Computed values

compound & case & functional & remark & result \\
\hline
alpha-cristobalite SiO$_2$ (101) surface, single silanol coverage 4.9 /nm² & reaction O-WF5* + BH3 → O-WHF4* + BH2F (ligand swap with a co-reactant; following O-H* + WF6 → O-WF5* + HF; the grafted W is bonded to one O of the surface), 1.63 nm² cell & transition-state theory on RPBE//r²SCAN+rVV10 & not checked against measurements; a higher saddle may lie on the way; a lower path may exist & log10 of the rate coefficient in s⁻¹ for crossing the barrier out of the adsorbed state at 300 °C 2.3; log10 of the rate coefficient in s⁻¹ for crossing the barrier out of the adsorbed state at 400 °C 3.7 \\
bare Cu2O(111) & O atom (bonded to H and C; donating an H bond to O) of intact adsorbed acetic acid, coverage 0.81 per nm² & r²SCAN ΔSCF on r²SCAN+rVV10 geometries & not checked against measurements; another termination may be more stable; the surface is metastable, as it has a lower form; includes a rearrangement of the slab & initial-state contribution to the O 1s XPS shift relative to O bonded to H and C in the isolated AcOH molecule 0.67 eV \\
clean anatase TiO$_2$(101) & N atom (in C4H12HfN2; bonded to 2 C and Hf, and to Ti of the surface) of the adsorbed product of the step Hf(NMe2)3* → Hf(NMe2)2* + NMe2* (earlier: Hf(NMe2)4 dissociates at its bond to NMe2), coverage 0.86 per nm² & r²SCAN ΔSCF on r²SCAN+rVV10 geometries & not checked against measurements; the product may have lower forms & N 1s BE shift from N attached to 2 C and one Hf in TDMAHf vapor 0.36 eV; initial-state contribution to the N 1s core-level shift relative to N bonded to 2 C and Hf in gas-phase Hf(NMe2)4 1.77 eV; N 1s final-state shift referenced to N bonded to 2 C and Hf in gaseous TDMAHf -1.41 eV \\
p(2×2) asymmetric-dimer phase of bare Si(100) & band of the symmetric N-C stretch of CH3 bonded to N (mixed with the rock of CH3 bonded to N; Si-N stretch of N bonded to two C and Si; one mode per cell) at the reacting site after the step SiMe3(NMe2) → SiMe3* + NMe2*, 1.2 nm² cell & r²SCAN+rVV10 & not checked against measurements; the product may have lower forms & integrated IR absorption intensity per cell, polarised along the surface normal 27 km/mol \\
Sn on Si's site near the interface of pseudomorphic Si0.75Ge0.25 on Si(001) & 2.1 Å into the Si0.75Ge0.25 from interface 1, at a site bonded to 4 Si & HSE06 & one site in one model; shallow levels aren't counted & charge state stable throughout the band gap of Si$_{0.75}$Ge$_{0.25}$ 0.00 e \\
amorphous In-Zn-O with In:Zn = 1:2 & In atom (bonded to 4 O; to 5 O without the defect; 3.27 Å from the defect) at an O vacancy holding two H (charge +2; as one H on metal and a hydroxyl; the missing O was bonded to 2 In and 2 Zn; nearest metals Zn at 1.9 Å, In at 2.4 Å, Zn at 2.7 Å, In at 2.7 Å and Zn at 3.1 Å) & LAK on r²SCAN geometries & such values missed their lab check, which had only other elements; a learned potential made the glass & ¹¹⁵In nuclear quadrupole coupling constant (C_Q) 266 MHz \\
ferroelectric Pca2_1 Hf$_{0.5}$Zr$_{0.5}$O$_2$(001) film sandwiched between Ta-terminated TaN(111) electrodes under short-circuit conditions & 8 cation planes thick, ordered alloy, rock-salt TaN strained to fit the film, abrupt single-domain model, polarization counted from cubic fluorite, with 1/2 O added and 1/2 H added for each outermost cation at its top interface, polarized away from the top interface & LDA on r²SCAN+rVV10 geometries & not checked against measurements; an electrode reconstructed; an electrode reconstructed in the reference capacitor; includes any change in the interface's reconstruction & stoichiometric-to-hydroxylated interface energy change, referenced to O$_2$ and H$_2$ at 0 K, uncorrected -5.89 eV per OH added \\
rutile SnO$_2$ & Cr$_{Sn}$, charge 0, spin 1, about D2h symmetry, nucleus: Sn with 6 O at 2.05 to 2.11 Å, 3.68 Å from the atom with the most spin, mean of 4 alike & PBEsol on HSE06 geometries & - & net unpaired spin inside the atomic Voronoi polyhedron 0.003 electrons \\